DFT results

Formula & Space group & Theory & Remark & Highest zone-center phonon [cm⁻¹] \\
\hline
InGaAs2 & P3m1 & PBEsol+D3 & without LO-TO splitting & 253 \\